First-principles data

[r2SCAN+D3] rhombohedral CaGd2Te2S2 (R-3m, No. 166): formation energy = -2.1 eV/atom
[vdW-DF3-opt2] trigonal CaI2 (P-3m1, No. 164): cell volume per atom = 39 Å³/atom
[r2SCAN+rVV10] AuPS4 (P-1): formation energy = -0.2 eV/atom
[r2SCANh] monoclinic LiNbN2 (P21/m, No. 11): cell volume per atom = 10 Å³/atom
[r²SCAN] C14 Laves phase ScTc2 (P63/mmc): shear modulus G = 33 GPa, E-modulus = 93 GPa
[r²SCAN] Fe6ZnInN2 (R-3m): density = 7.76 g/cm3, E_hull (compound itself excluded from the hull) = 61 meV/atom, energy of cohesion = 4.16 eV/atom, N(EF) = 0.68 per eV per atom
[r²SCAN] ZnP2N4 (I-42d): density = 4.49 g/cm3, energy of cohesion = 4.33 eV/atom
[r²SCAN] cubic GdAl2 (Fd-3m, No. 227): largest atom-resolved magnetic moment = 7.34 μ_B, magnetization = 1.44 T, Fermi-level spin polarization magnitude = 9 %, min(E_non-FM) − EFM = 21 meV per magnetic atom [measured: saturation moment per atom = 2.33 μB (C15)]